Calculated properties

[r2SCAN] Mg4CdS5 (space group I-4m2, tetragonal), (100) face, terminated by Mg4CdS5 over Mg4CdS5: surface energy = 0.63 J m⁻²